First-principles data

We ran vdW-DF2 on SiMe4 adsorbed on bare Ir(111) (coverage 0.98 per nm², intact) (remark: the same calculation in r2SCAN+rVV10 missed its lab check) and found that its adsorption energy (negative if bound) is -0.40 eV.
When a free-standing (101) slab of tetragonal (P42/nmc) Hf<sub>0.5</sub>Zr<sub>0.5</sub>O<sub>2</sub> with 5 cation layers (indexed on a 3.6 × 3.6 × 5.2 Å cell, Hf and Zr in alternate planes, 2×1 cell, bare) is calculated with r²SCAN+rVV10 (remark: not checked against measurements), the average bond length in cation layer 1 from the surface (averaged over both surfaces) is 2.159 Å, the average bond length in cation layer 2 from the surface (averaged over both surfaces) is 2.156 Å and the average bond length in cation layer 3 from the surface (averaged over both surfaces) is 2.157 Å.
When Rh(CH3C(O)CHC(CH2)O)(C2H4)2 adsorbed on Rh(111) is calculated with rev-vdW-DF2, the d(C–H) in the adsorbate is 1.14 Å, the length of the longest Rh-O bond within the adsorbed species is 2.32 Å and the length of the longest C-O bond within the adsorbed species is 1.32 Å.
We ran r²SCAN+rVV10//rev-vdW-DF2 on the reaction CoH(PF3)4(g) + 2 SiH4(g) → CoSi2(s) + 4 PF3(g) + 9/2 H2(g) (remark: this method missed its lab check, putting depositions too far uphill) and found that its ΔE<sub>elec</sub> of reaction is 1.22 eV, its Gibbs reaction energy at 200 °C, all gases at 1 bar each is -2.72 eV, its Gibbs reaction energy at 300 °C, all gases at 1 bar each is -3.45 eV and its Gibbs reaction energy at 400 °C, all gases at 1 bar each is -4.19 eV.
When Hf<sub>0.5</sub>Zr<sub>0.5</sub>O<sub>2</sub> in the tetragonal P42/nmc structure with Cr replacing 6.25% of the cations, charge-balanced by vacancies on 1.56% of the O sites (stress-free, one quasi-random Hf15Zr15Cr2O63 cell) is calculated with r2SCAN meta-GGA (remark: the same calculation in r2SCAN+rVV10 missed its lab check; the tetragonal cell is distorted, and is tetragonal only on average), the energy relative to the polar o-phase (Pca2_1) is 42.8 meV per formula unit.
We ran r²SCAN+rVV10 on an m-HfO<sub>2</sub> (-101) slab in vacuum (P21/c, 8 cation layers) (with 3 HF taken up on each face per 35 Å² cell) (remark: not checked against measurements) and found that its effective coordination number (ECoN) of cation layer 1, counted from the surface (average of the two surfaces) is 6.6, its effective coordination number (ECoN) of cation layer 2, counted from the surface (average of the two surfaces) is 6.7, its effective coordination number (ECoN) of cation layer 3, counted from the surface (average of the two surfaces) is 6.8 and its effective coordination number (ECoN) of cation layer 4, counted from the surface (average of the two surfaces) is 6.8.
When gaseous IrF3 is calculated with ωB97M(2)//PBE0-D3(BJ), the triplet → BS singlet spin-state energy ΔE is 34.2 kJ/mol.
We ran HSE06 on r²SCAN geometries on an O atom (bonded to 1 In, 1 Ga and 2 Zn; 2.76 Å from the defect) at interstitial H (charge +1; as a hydroxyl; nearest metals Ga at 2.3 Å, Zn at 2.4 Å, Zn at 2.5 Å, Zn at 2.6 Å and In at 3.1 Å) in amorphous In-Ga-Zn oxide (In:Ga:Zn = 1:1:2) (remark: such values missed their lab check; a learned potential made the glass) and found that its C_Q (e²qQ/h) of ¹⁷O is 2.51 MHz.